First-principles data

Within TM, a substitutional W impurity at the Ag site in AgNCO (P21/m, monoclinic) (1/8 substitution) is found to have a total spin moment per cell of 5 μB and a largest single-site spin moment (m_max) of 3.076 μB.
A neutral Sc vacancy defect in scandium orthotantalate (ScTaO4) (P2/m, monoclinic) (24-atom supercell) was studied in r2SCAN+D3(BJ), where its total spin moment per cell equals 3 μB and its largest single-site spin moment (m_max) equals 0.398 μB.
Within PBEsol, S substituting for I in a sheet of CdI2 (1 in 24) is found to have a total spin moment per cell of 1 μB and a largest single-site spin moment (m_max) of 0.510 μB.
P substituting for O (site 1 of 3) in titanite-type CaGe2O5 (C2/c) (1 in 20) was studied in LDA, where its total spin moment per cell equals 1 μB and its largest single-site spin moment (m_max) equals 0.879 μB.
Si substituting for Bi (site 2 of 3) in Bi3InSe6 (Cm) (1 in 9) was studied in rVV10, where its total spin moment per cell equals 1 μB and its largest single-site spin moment (m_max) equals 0.229 μB.
Neutral antisite Ag on the Ga sublattice (site 1 of 2) in Ga2AgNaS4 (I-4, tetragonal) (32-atom supercell) was studied in LDA (remark: doubtful: the moment doesn't fit the electron count, so bands are partly filled on this k-mesh), where its total spin moment per cell equals 1.324 μB and its largest single-site spin moment (m_max) equals 0.180 μB.
A substitutional H impurity at the O site (next to 1 Ti) in Ti2ZrBa3O9 (Amm2, orthorhombic) (1/18 substitution) was studied in r2SCAN+D3(BJ)-ATM (remark: doubtful: the moment doesn't fit the electron count, so bands are partly filled on this k-mesh), where its total spin moment per cell equals 0.874 μB and its largest single-site spin moment (m_max) equals 0.302 μB.
P substituting for O (site 1 of 2) in MgY2HfO6 (R3) (1 in 24) was studied in r2SCAN+D3(BJ), where its total spin moment per cell equals 1 μB and its largest single-site spin moment (m_max) equals 0.409 μB.
A substitutional As impurity at the S site (next to 3 Ca and 3 Sb) in Ca3Sb2S4Te2 (R-3m, rhombohedral) (1/16 substitution) was studied in r2SCAN+D4, where its total spin moment per cell equals 1 μB and its largest single-site spin moment (m_max) equals 0.200 μB.
Se substituting for Cl in AcSCl (F-43m) (1 in 16) was studied in TASK, where its total spin moment per cell equals 0.988 μB and its largest single-site spin moment (m_max) equals 0.277 μB.
A neutral Cl interstitial in Cs3MnCl5 (I4/mcm) (36-atom cell) was studied in PBEsol, where its total spin moment per cell equals 19 μB and its largest single-site spin moment (m_max) equals 4.194 μB.
Within r²SCAN, In substituting for Hf in BaPbHf2O6 (Amm2) (1 in 6) is found to have a total spin moment per cell of 1 μB and a largest single-site spin moment (m_max) of 0.098 μB.
A substitutional Cs impurity at the Ba site (site 3 of 3) in Nb2Ba4O9 (P63/m, hexagonal) (1/8 substitution) was studied in r2SCAN+rVV10, where its total spin moment per cell equals 1 μB and its largest single-site spin moment (m_max) equals 0.280 μB.
A neutral S vacancy defect (site 6 of 8) in SnTi2HfS8 (P3m1, trigonal) (36-atom supercell) was studied in r2SCAN+D3(BJ) (remark: doubtful: the moment doesn't fit the electron count, so bands are partly filled on this k-mesh), where its total spin moment per cell equals 1.728 μB and its largest single-site spin moment (m_max) equals 0.564 μB.
Within r²SCAN, a substitutional Ti impurity at the Sc site (site 1 of 2) in scandium sesquiselenide (Sc2Se3) (C2/c, monoclinic) (1/12 substitution) is found to have a total spin moment per cell of 1 μB and a largest single-site spin moment (m_max) of 0.831 μB.
A substitutional Au impurity at the Mg site (site 2 of 2) in clinopyroxene magnesium metagermanate (Au doping level: 12.5%) was studied in OFR2, where its total spin moment per cell equals 1 μB and its largest single-site spin moment (m_max) equals 0.521 μB.